Simulation summary

Ti3AlC [Pm-3m]
functional: DFT (r2SCAN)
DOS within ~0.4 eV of E$_{F}$: 0.600 states/eV per atom

In$_{3}$P$_{2}$Sb [P3m1]
functional: DFT-PBEsol
remark: doubtful
modulus of rigidity (Hill average): 22.11 GPa
Young's modulus E in the Hill approximation: 58.57 GPa
elastic stiffness coefficient c$_{11}$: 85.87 GPa
elastic stiffness coefficient c$_{12}$: 46.08 GPa
elastic stiffness coefficient c$_{13}$: 32.39 GPa
elastic stiffness coefficient c$_{33}$: 107.0 GPa

In$_{5}$AlSb$_{6}$ [P1], Zn$_{In}$ center (site 1 of 5), 1 of 10 replaced
functional: MACE-MPA-0 (machine-learned potential)
ΔE$_{sub}$: 0.0 eV

YGaAl$_{2}$O$_{6}$ [R32]
functional: MACE-MPA-0 (machine-learned potential)
highest Gamma-point phonon wavenumber of the calculated cell: 746.4 cm-1

Ta$_{2}$O$_{5}$ [C2/m], neutral V$_{O}$ center (site 3 of 3), 28-atom host supercell
functional: DFT-PBE
theoretical largest energy gap near the Fermi level: 2.614 eV
theoretical E$_{LUMO}$ − E$_{HOMO}$: 0.592 eV
observed: undoped Ta2O5 (phase not stated): band gap = 4.2 eV (300 K)

SrLi3 [Fm-3m]
functional: DFT (r2SCAN)
DOS within ~0.4 eV of E$_{F}$: 0.698 states/eV per atom

L12 NbZn$_{3}$ [Pm$\bar{3}$m]
functional: DFT-PBE
E$_{f}$: -0.2 eV per atom

(11$\bar{2}$0)-oriented MgPtO$_{2}$ surface [R$\bar{3}$m], 8.9 Å thick layer
functional: WC
DOS within ~0.2 eV of E$_{F}$: 1.106 states/eV per atom